SrYAuSe3 (strontium yttrium gold selenide) in P2_1/m, (010) face, 10.2-Å-thick slab | PBEsol | electron affinity 4.03 eV
(11-20)-oriented Cd2Zn2S3Te surface in R3m, 6.1-Å-thick slab | PBEsol | electron affinity 3.87 eV
BaZnOS in Pca21, (100) surface, 6.2 Å film | r²SCAN | electron affinity 1.61 eV
CsYMnBr6 (cesium yttrium manganese bromide) in P312, (11-20) face, 3.5-Å-thick slab | PBEsol | electron affinity 3.40 eV
MgHg2Te3 (magnesium mercury telluride) in Imm2, (010) face, 13.8-Å-thick slab | PBEsol+D3(BJ) | electron affinity 4.42 eV
(100)-oriented MgHg4STe4 surface in I-4m2, 4.5-Å-thick slab | PBEsol | electron affinity 4.39 eV
(11-20)-oriented LaZrSbO6 surface in P312, 10.8-Å-thick slab | r²SCAN | electron affinity 3.60 eV
CdZnS2 (cadmium zinc sulfide) in Pmc2_1, (110) face, 10.2-Å-thick slab | r2SCAN+D3(BJ)-ATM | electron affinity 3.92 eV
potassium borohydride (KBH4) in P4_2/nmc, (100) face, 11.6-Å-thick slab | PBEsol | electron affinity 1.04 eV
iron(II) fluoride (FeF2) in Pbcn, (001) face, 9.8-Å-thick slab | PBEsol (remark: not the ground state) | electron affinity 4.73 eV
HgZn4STe4 in Imm2, (100) surface, 8.5 Å film | r²SCAN | electron affinity 3.65 eV
(100)-oriented Na2AgAsS4 surface in I-4, 10.5-Å-thick slab | r²SCAN | electron affinity 4.00 eV